Crystal  Space group  Case  Theory  Remark  Result
Ni₃Cu₄  I4/mmm  -  GGA-PBEsol  -  volume 10.9 Å^3/atom
Sc₂Se₂Te  R3m  -  rev-vdW-DF2  doubtful: the gap is so narrow that the bands may be inverted  electron effective mass 0.44 m_e
SnSiO4  P21/c  -2.4% biaxial strain in the (001) plane  GGA-PBEsol  -  computed bandgap energy 2.35 eV
ScGe₂SbTe₅  P3m1  at 2 GPa  rev-vdW-DF2  -  volume 27.9 Å^3/atom
marcasite-type RuSb₂  -  +1.5% (100) biaxial strain, out-of-plane dimension fixed  PET-OMat-S (machine-learned potential)  -  E(ε) − E(0) 7.125 meV per atom; mean biaxial stress (tension positive) 3.381 GPa
Li₄SrSe₂Br₂  P4/mmm  -1.5% [110] uniaxial strain  HSE06@PBE  -  computed Eg^dir 3.737 eV
MoReS₄  P3̄m1  at 1 GPa  PBE+D3(BJ)  -  volume 16.7 Å^3/atom
ordered In₀.₇₅Al₀.₂₅N  C2/m  +1% [010] uniaxial strain  HSE06@PBE  -  computed bandgap energy 1.29 eV
SnCuO2  -  sheet, +2.4% uniaxial strain in its plane, at right angles to a shortest lattice vector  revPBE+D3(BJ)+U  -  computed bandgap energy 0.00 eV
LuTaO₄  P4̄m2  -  r²SCAN  doubtful: it includes the strain energy of another functional's geometry  E_f -3.45 eV per atom
HgTaSeS₂  -  2D form  HSE06@PBE  -  ionisation energy 6.61 eV
MgSnS₂  P4/nmm  at 4 GPa  rVV10  -  electron effective mass 0.37 m_e
CdZnCl2Br2  Cm  +2% biaxial strain in the (100) plane  r2SCAN+D3(BJ)  doubtful  hole eff. mass (directional harmonic avg.) 1.429 m_e
WMoS4  R3m  +2.4% biaxial strain in the (0001) plane  PBE+D3(BJ)  -  a 3.231 Å; length of lattice vector c 35.64 Å; calculated density 6.310 g/cc; mean nearest-neighbour (NN) spacing 2.420 Å; shortest bond length from S to its first coordination sphere 2.417 Å; first-shell S bond distance (max.) 2.424 Å
Zr₃Si₃N₈  C2  -  GGA-PBEsol  -  average nearest-neighbor distance at the 4-coordinate Zr site 2.091 Å
Ta₂NbMoP₄  P3m1  -  r²SCAN  -  volume 15.5 Å^3/atom